DFT results

When a (001)-cut slab of NiCuTe (ca. 12 Å thick, in the ordered crystal's own setting, outermost Cu sites occupied by Ag) is calculated with PBEsol+DMFT, the largest long-lived d-shell local moment in the paramagnetic state is 0.125 Bohr magnetons, the largest instantaneous d-shell magnetic moment is 0.937 Bohr magnetons and the mass enhancement m*/m is 1.364.
We ran PBEsol+DMFT on VNbO4 (C2/m) and found that its largest long-lived d-shell local moment in the paramagnetic state is 1.918 Bohr magnetons and its largest instantaneous d-shell magnetic moment is 2.134 Bohr magnetons.
When PdNiIn2 (Fm-3m) is calculated with PBEsol+DMFT, the largest long-lived d-shell local moment in the paramagnetic state is 0.063 Bohr magnetons, the largest instantaneous d-shell magnetic moment is 0.930 Bohr magnetons and the mass enhancement m*/m is 1.192.
When LiFeO3 (R-3) is calculated with PBEsol+DMFT, the largest long-lived d-shell local moment in the paramagnetic state is 2.808 Bohr magnetons and the largest instantaneous d-shell magnetic moment is 3.079 Bohr magnetons.
We ran PBEsol+DMFT on TlCrVI6(11-20) surface (P312) (d_slab = 3.5 Å) and found that its largest long-lived d-shell local moment in the paramagnetic state is 4.082 Bohr magnetons and its largest instantaneous d-shell magnetic moment is 4.154 Bohr magnetons.
We ran PBEsol+DMFT on SrCo2GeN (Cmcm) and found that its largest long-lived d-shell local moment in the paramagnetic state is 0.238 Bohr magnetons, its largest instantaneous d-shell magnetic moment is 1.501 Bohr magnetons and its mass enhancement m*/m is 1.467.
We ran PBEsol+DMFT on the (001) surface of Fe2Al (I41/amd) (16.7 Å film) and found that its largest long-lived d-shell local moment in the paramagnetic state is 1.848 Bohr magnetons and its largest instantaneous d-shell magnetic moment is 2.304 Bohr magnetons.
When a Bi substitutional on Mn (BiMn) in Mg5MnS6 (C2/m) (on 1 of 4 sublattice sites) is calculated with PBEsol+DMFT, the largest long-lived d-shell local moment in the paramagnetic state is 4.815 Bohr magnetons and the largest instantaneous d-shell magnetic moment is 4.835 Bohr magnetons.